* gas-phase reaction MoOF4 + cyclo[NHSiH2NHSiH2] → MoO(cyclo[NSiH2NHSiH2])F3 + HF, second reactant: a molecular model of a silazane ring of two Si; surface modeled: silicon nitride: ωB97X-D3(BJ) Mo-N distance (new bond in the first product) 1.87 Å, Mo-N Mayer bond order (new bond in the first product) 1.14, Hirshfeld charge on the Mo in the first product 1.04 e, H-F distance (new bond in the second product) 0.93 Å, H-F Mayer bond order (new bond in the second product) 0.97
* gaseous Mo(NtBu)2Me, name: bis(tert-butylimido)(methyl)molybdenum: ωB97X-D3(BJ) Mo-N distance (center to ligand) 1.724 Å, Mo-C distance (center to ligand) 2.130 Å, C-Mo-N angle 109 degrees, N-Mo-N angle 114 degrees
* homogeneous gas-phase reaction of MoO<sub>2</sub>Cl<sub>2</sub> with SiH<sub>3</sub>N(CH<sub>3</sub>)<sub>2</sub> producing MoO<sub>2</sub>(N(CH<sub>3</sub>)<sub>2</sub>)Cl with release of SiH<sub>3</sub>Cl: ωB97X-D3(BJ) Mo-N distance (new bond in the first product) 1.89 Å, Mo-N Mayer bond order (new bond in the first product) 1.05, Hirshfeld charge on the Mo in the first product 0.88 e, Si-Cl distance (new bond in the second product) 2.05 Å, Si-Cl Mayer bond order (new bond in the second product) 1.13, Hirshfeld charge on the Si in the second product 0.34 e
* gaseous Mo(NtBu)⁻, quartet, anion of: (tert-butylimido)molybdenum: ωB97X-D3(BJ) Mo-N distance 1.755 Å
* gaseous Mo(NtBu)F⁻, triplet, anion of: (tert-butylimido)fluoromolybdenum: ωB97X-D3(BJ) Mo-N distance 1.737 Å, Mo-F distance 1.971 Å, F-Mo-N angle 177 degrees
* transition state of the gas-phase ligand exchange Mo((CH3)3CN)2(N(CH3)2)2 + Si2H6 → MoH((CH3)3CN)2(N(CH3)2) + CH3N(CH3)SiH2SiH3, singlet path: ωB97X-D3(BJ) Mo-N distance (breaking bond) 2.16 Å, Mo-N Mayer bond order (breaking bond) 0.54, Si-H distance (breaking bond) 1.65 Å, Si-H Mayer bond order (breaking bond) 0.53, Mo-H distance (forming bond) 1.97 Å, Mo-H Mayer bond order (forming bond) 0.43
* gaseous Mo(NtBu)2(OH), name: bis(tert-butylimido)(hydroxo)molybdenum: ωB97X-D3(BJ) Mo-N distance (center to ligand) 1.727 Å, Mo-O distance 1.918 Å, N-Mo-N angle 113 degrees, smallest N-Mo-O angle 120 degrees, largest N-Mo-O angle 121 degrees
* gas-phase reaction Mo(N(CH3)2)4 + cyclo[CH2SiH2CH2SiH2] → Mo(CH2SiH2CH2SiH2N(CH3)2)(N(CH3)2)3, second reactant: a molecular model of a carbosilane ring of two Si; surface modeled: a low-k organosilicate: ωB97X-D3(BJ) Mo-N distance (broken bond, in the product) 5.29 Å, Mo-N Mayer bond order (broken bond, in the product) 0.00, Mo-C distance (new bond in the product) 2.12 Å, Mo-C Mayer bond order (new bond in the product) 0.98, Si-N distance (new bond in the product) 1.73 Å, Si-N Mayer bond order (new bond in the product) 1.06